DFT results

cobalt beryllium silicide (Co₃BeSi₄) in C2/m, no. 12 by PBEsol => logarithmic average phonon frequency ω_log 26.3 meV, London penetration depth λL in the clean limit 59 nm, clean-limit coherence length 299 nm, superconducting gap anisotropy on the Fermi surface 53 %, λ⟨ω²⟩ 481 meV²
magnesium cobalt gallium germanide (Mg₂CoGaGe₂) in P4̄m2, no. 115, (100)-oriented surface, ISPIN = 1 by r²SCAN => surface energy 0.9 J m⁻²
Sn2SbO6 in P42/mnm by r2SCAN+rVV10, for the best-conducting or the mean polarisation => lowest plasmon energy ħω_p (highest-conductivity or averaged polarization) 1.31 eV
copper oxide (Cu₃O₄) in P4/m, no. 83 by r2SCAN+U => magnetic moment 0.0 Bohr magnetons per atom
mercury telluride (HgTe₆) in C2, no. 5, temperature: 300, bands: hse06, carriers: holes, doping: 19 by perturbation theory (r2SCAN) => high-frequency dielectric constant ε∞ used in the AMSET calculation 25.4
thallium barium gallium telluride (TlBaGaTe₅) in I4/mcm, no. 140 by r2SCAN+rVV10 => E_f -0.7 eV/atom
CaPbSnTe3 in Imm2, temperature: 600, bands: hse06, carriers: holes, doping: 19 by derived from AMSET without the carriers' screening of phonons (r2SCAN's bands fitted to HSE06's, with spin-orbit coupling), and from the phonons' Boltzmann equation (r2SCAN+rVV10) => maximum p-type thermoelectric figure of merit at 600 K (κL scaled from 300 K) 0.82
Cs₆SBr in C2/m, no. 12, (130)-oriented surface by r2SCAN+rVV10 => surface energy 0.1 J m⁻²